Computed values

Mg$_{4}$Rh$_{7}$P$_{6}$ (space group Im-3m), r2SCAN-relaxed structure / DFT (PBEsol) / ballistic conductance per unit area across the (001) plane: 0.248 ×10¹⁵ S/m² / ballistic conductance per unit area across the (110) plane: 0.262 ×10¹⁵ S/m² / ballistic conductance per unit area across the (111) plane: 0.270 ×10¹⁵ S/m²
the gas-phase reaction Hf(CH3)2Cp2 + Si(OH)(OSiH3)3 → Hf(OSi(OSiH3)3)(CH3)2Cp + CpH, second reactant: a molecular model of a lone silanol; surface modeled: silica / ωB97M-V//ωB97X-D3(BJ) (remark: not checked against measurements) / molar reaction enthalpy Δ$_{r}$H at T = 298 K: -16.0 kJ/mol / Gibbs free energy of reaction at 100 °C and 1 bar: -15.4 kJ/mol / Gibbs free energy of reaction at 200 °C and 1 bar: -14.2 kJ/mol / Gibbs free energy of reaction at 300 °C and 1 bar: -12.8 kJ/mol / Gibbs free energy of reaction at 400 °C and 1 bar: -11.2 kJ/mol
atomic O adsorbed on Al-terminated RuAl(100) precovered with 14.0 O per nm², 1.07 nm² surface supercell / rev-vdW-DF2 (remark: the surface itself rearranges; the layer rearranges into a lower form than its reference; may include a further rebuilding of the surface) / closest O(ads)–Al(surf) contact: 1.88 angstrom / closest O(ads)–Ru(surf) contact: 2.29 angstrom
β-Ga$_{2}$O$_{3}$ (space group C2/m), platinum substitutional on gallium (Pt$_\text{Ga}$), 6-fold O-coordinated Ga site, mean distance 2.00 Å, total magnetic moment 0 μB for q = +1 and 1 μB for q = 0 / HSE06 hybrid DFT (remark: the host also self-traps holes; such barriers missed their lab check, and real ones can be far lower) / classical h⁺ capture barrier (CCD curve crossing, q$_{initial}$ = 0): 0.71 eV
Cl_O in amorphous In-Ga-Zn-O (In:Ga:Zn = 1:3:6), charge -1, as a chloride ion, with two electrons trapped near it, with Cl bonded to Zn at 2.44 Å, In at 2.60 Å, Zn at 2.66 Å, Ga at 2.67 Å, Zn at 2.82 Å / r2SCAN meta-GGA (remark: a learned potential made the glass; in a larger cell the conduction band may take its electrons) / highest harmonic wavenumber of the defect with the host atoms frozen: 249 1/cm / Bader effective charge of that Cl: -0.69 e
amorphous Si$_{3}$N$_{4}$, surface groups: 4.3 NH$_{2}$/nm² + 4.3 NH/nm², tetraisopropoxohafnium adsorbed on a full inhibitor layer of acetic acid (bound by AcOH + NH2* → C2H3O2* + NH3; 4.3 per nm²), 1.16 nm² surface unit cell / transition-state theory on r²SCAN+rVV10 (remark: not checked against measurements; crowded by its periodic images; one patch of a glass that a learned potential made; the slab has a lower form; with estimated vibrations) / log10[k$_{des}$,mol (s⁻¹)] at 150 °C: 10.6
decomposition of surface-bound NH$_{2}$N to surface-bound NHN and hydrogen adatom on Mo(321) / harmonic transition-state theory on rev-vdW-DF2 (remark: this method missed its lab check on barriers) / log10(k$_{f}$/s⁻¹) at 200 °C: 4.0 / log10(k$_{f}$/s⁻¹) at 300 °C: 5.6 / log10(k$_{f}$/s⁻¹) at 400 °C: 6.8 / log10 k$_{b}$ (s⁻¹ per site, unit coverages) at 300 °C: -1.0
hexagonal GeO$_{2}$, germanium monovacancy (V$_\text{Ge}$), global-minimum configuration found for each charge state / HSE06 hybrid DFT (remark: depends on the cell's size; not checked against measurements) / lowest eigenvalue of the elastic dipole tensor in charge state 0 (positive for lattice expansion): -22.3 eV / second-largest principal component of the elastic dipole tensor for charge state 0 (positive if the defect expands the lattice): 2.6 eV / highest principal component of the elastic dipole tensor, P$_{max}$ (charge state 0, positive for expansion of the host): 7.3 eV
gas-phase reaction VCl3(NCO) → VCl3 + NCO / a collision-limit estimate on ωB97M-V//PBE0-D3(BJ) (remark: not checked against measurements; unsure, as CCSD(T) disagrees) / upper bound on log10(k∞/s⁻¹) at 200 °C: -13.3 / upper bound on log10(k∞/s⁻¹) at 300 °C: -7.8 / upper bound on log10(k∞/s⁻¹) at 400 °C: -3.9
bilayer GaS (parallel, AbbA BccB → AbbA CaaC sliding), bottom-up stacking notation, uppercase anions / optB86b-vdW (remark: the same calculation in r2SCAN+rVV10 missed its lab check; sensitive to the choice of valence shells) / shear domain-wall width w from the Frenkel-Kontorova (FK) model: 4.28 nm
Ta(CO)4 adsorbed on N-terminated ε-TaN(10-11) / RPBE//rev-vdW-DF2 (remark: the same calculation in rev-vdW-DF2 missed its lab check) / E$_{form}$ using solid Ta and CH$_{4}$, H$_{2}$O and H$_{2}$ gases as references: 5.55 eV
polar orthorhombic (Pca21) Hf$_{0.5}$Zr$_{0.5}$O$_{2}$ with Ga on 12.5% of the cation sites and compensating vacancies on 3.12% of the O sites, single-domain (001) epitaxial film at 0% in-plane biaxial strain, single Hf$_{14}$Zr$_{14}$Ga$_{4}$O$_{62}$ SQS, 1 ∥ long axis, 3 ∥ polarization defined relative to the fluorite phase / r²SCAN+rVV10 / clamped-ion piezoelectric constant e33: 0.44 C/m2 / ionic contribution to the piezoelectric coefficient e33: -1.72 C/m2 / clamped-ion elastic modulus C33: 437 GPa
the gas-phase dissociative ionization e⁻ + TiCl4(OH2) → TiCl3(OH2)⁺ + Cl + 2 e⁻ / r²SCAN-D4//ωB97X-D3(BJ) (remark: not checked against measurements) / thermochemical threshold at 0 K: 10.87 eV
Σ53 (720)[001] symmetric tilt grain boundary in diamond-cubic Si / DFT (PBEsol) (remark: not checked against measurements) / work of separation (W$_{sep}$): 2.51 J m-2
reaction CH3CH2CH2CH* → CH3CH2CH2C* + H* on Si-terminated ZrSi2(021) (axes c < a < b) / r²SCAN+rVV10//rev-vdW-DF2 (remark: not checked against measurements) / ΔE of reaction with adsorbates at infinite separation: -0.37 eV
WSSe/WSe$_{2}$ bilayer (AbA BaB stacking, top layer ordered Se-W-S from the interface outward), stacking notation starts at the bottom, capitals mark anions, common in-plane lattice imposed on the layers / DFT-LDA (remark: not checked against measurements) / vdW gap d$_{vdW}$ (atomic plane to atomic plane): 3.075 angstrom / out-of-plane potential difference (top minus bottom, in vacuum): -687.3 mV / ω$_{shear}$ (rigid layers): 18.7 1/cm / rigid-layer LBM frequency: 28.4 1/cm
near-interface C dangling bond backed by three Si, SiO$_{2}$ on 4H-SiC(1-100), 0.2 Å into the 4H-SiC from interface 1, total charge 0, reaction: C• + H2 → C-H + H / LC-ωPBE (remark: one path at one site in one model; the same calculation in HSE06 missed its lab check) / IS energy referenced to the separated reactants, neutral dangling bond and gas-phase H$_{2}$: 0.05 eV / E$_{TS}$ − E(DB⁰) − E(H$_{2}$, gas): 0.63 eV / FS energy referenced to the separated reactants, neutral dangling bond and gas-phase H$_{2}$: -0.02 eV / ΔE(∞), reactants and products each at infinite separation: -0.05 eV
Si-O bond breaking by H2O, with assistance from NH$_{3}$, in the water-solvated Si(OSiH$_{3}$)$_{2}$F-OSiH$_{3}$ cluster model of SiO$_{2}$, with 3 extra explicit water molecules and 1 M etchant, via an associative route / ωB97M-V/SMD//B3LYP-D4 (remark: this method missed its lab check; in ωB97M-V/SMD it lies below a neighboring minimum, so is no barrier from that side) / G(TS2, 2 H transfers) − G(separated reactants) at 25 °C: 52.0 kJ/mol / TS3 free energy vs. free reactants (H transfer with Si-O bond rupture, 25 °C): 51.8 kJ/mol
zincite (ZnO), nitrogen interstitial defect (N$_\text{i}$), spin magnetic moments of 1 and 2 μB in charge states +2 and +1, respectively, metastable in charge state +2 / DD-r²SCAN (remark: one charge is never the lowest (negative U); such values missed their lab check) / photon energy of vertical emission on electron capture at charge +2, if radiative: 1.57 eV / vertical photoionization energy for hole emission from charge state +2: 1.78 eV
3C-SiC (space group F-43m), vacancy of Si, 3C polytype, charge -1, spin 3/2, about Td symmetry, nucleus: Si with 4 C at 1.88 to 1.89 Å, 4.65 Å from the atom with the most spin, mean of 12 alike / r²SCAN on HSE06 geometries / spin-up minus spin-down electron count in the atom's Voronoi cell: 0.005 electrons
polar orthorhombic (Pca21) Hf$_{0.25}$Zr$_{0.75}$O$_{2}$ with Ca on 3.12% of the cation sites and compensating vacancies on 1.56% of the O sites, fully relaxed, one Zr$_{24}$Hf$_{7}$CaO$_{63}$ special quasirandom structure (SQS), single-domain, x_1 along the long axis and x_3 along P, with P referenced to fluorite / DFT-LDA (remark: not checked against measurements) / stress-form piezoelectric constant (e33): -1.57 C/m2 / stress-form piezoelectric constant (e31): -0.87 C/m2 / stress-form piezoelectric constant (e32): -1.60 C/m2 / stress-form piezoelectric constant (e15): -0.12 C/m2 / stress-form piezoelectric constant (e24): 0.73 C/m2
decomposition of chemisorbed or physisorbed CH$_{3}$CH(CH$_{3}$)CH$_{3}$ to surface-bound CH$_{3}$CH(CH$_{2}$)CH$_{3}$ and H on Al/Sc-terminated Al$_{3}$Sc(111) / r²SCAN+rVV10//rev-vdW-DF2 (remark: the same calculation in rev-vdW-DF2 missed its lab check) / activation barrier relative to the adsorbed reactant: 1.36 eV / E$_{a}$,app (from the gas-phase reactant): 0.93 eV
bare rutile SnO2(110), Cl atom (in Cl3Hf; bonded to Hf, and to Sn of the surface; one of 2 alike) of the adsorbed product of the step HfCl4 → HfCl3* + Cl*, coverage 0.78 per nm² / HSE06 ΔSCF on r²SCAN+rVV10 geometries (remark: not checked against measurements; the product may have lower forms) / Cl 2p3/2 XPS chemical shift referenced to the Cl atom bonded to Hf in the free HfCl$_{4}$ molecule: -0.59 eV
gaseous SiF2(SH), name: difluoro(sulfanyl)silicon / binary-encounter-Bethe (BEB) theory on Hartree-Fock orbitals with an ωB97M-V threshold (remark: not checked against measurements) / total electron impact ionisation cross-section at 70 eV: 7.80 Å² / total electron impact ionisation cross-section at 100 eV: 7.77 Å² / total electron impact ionisation cross-section at 200 eV: 6.41 Å² / total electron impact ionisation cross-section at 500 eV: 3.91 Å² / total electron impact ionisation cross-section at 1000 eV: 2.41 Å²